{"compound": "AlN (aluminium nitride)", "system": "magnesium–boron defect pair (Mg_Al–B_Al), charge 0, spin 1/2, about Cs symmetry, nucleus: N with 4 Al at 1.88 to 1.89 Å, 2.9 Å from the atom with the most spin, mean of 2 alike", "method": "HSE", "isotropic hyperfine parameter A_iso of ¹⁴N [MHz]": 3.67, "¹⁴N anisotropic hyperfine constant b (A∥ = a + 2b) [MHz]": 2.24, "¹⁴N NQCC [MHz]": -0.15, "quadrupole asymmetry parameter": 0.86, "∫(ρ↑ − ρ↓) dV over the atom's Voronoi cell [electrons]": 0.038, "local s-channel spin population (PAW-sphere projection) [electrons]": 0.002}
{"compound": "GaN (gallium mononitride)", "system": "fluorine–boron defect pair (F_N–B_Ga), charge +1, spin 1/2, about C1 symmetry, nucleus: N with 4 Ga at 1.93 to 1.95 Å, 1.95 Å from the atom with the most spin", "method": "DD-PBE0 on HSE06 geometries", "remark": "this charge is never the stable one", "isotropic hyperfine parameter A_iso of ¹⁴N [MHz]": 34.6, "¹⁴N anisotropic hyperfine constant b (A∥ = a + 2b) [MHz]": 3.09, "¹⁴N NQCC [MHz]": 0.09, "∫(ρ↑ − ρ↓) dV over the atom's Voronoi cell [electrons]": 0.071}
{"compound": "hexagonal boron nitride", "system": "silicon–beryllium defect pair (Si_B–Be_B), at the measured lattice, charge -1, spin 1/2, about C1 symmetry, nucleus: N with 3 B at 1.44 to 1.45 Å, 3.78 Å from the atom with the most spin", "method": "DD-PBE0 on HSE06 geometries", "remark": "this charge is never the stable one", "isotropic hyperfine parameter A_iso of ¹⁴N [MHz]": 2.42, "¹⁴N anisotropic hyperfine constant b (A∥ = a + 2b) [MHz]": 0.41, "¹⁴N NQCC [MHz]": -0.14, "∫(ρ↑ − ρ↓) dV over the atom's Voronoi cell [electrons]": 0.011}